Formula, Space group, System, Functional, Remark, Surface energy [J/m²], observed
monoclinic ZnSnO₃ (zinc tin trioxide), "C2/m, monoclinic", "(100) slab, 6.3 Å film", rigid-ion Morse (force field), -, 1.0, -
monoclinic Pb₅S₄Te, "C2/m, monoclinic", "(010) slab, 8.6 Å film", r2SCAN meta-GGA, doubtful: it includes the strain energy of another functional's geometry, 0.3, -
trigonal MnSiSb₂, "P3m1, trigonal", "(11-20) slab, 5.9 Å film", DFT-LDA, -, 0.3, -
body-centered tetragonal indium metal, -, "(001) slab, 18.0 Å film", DFT (PBE), doubtful: it includes the strain energy of another functional's geometry, 0.3, "In (I4/mmm): mean surface energy 0.674 J/m² (high temperature, near melting point)"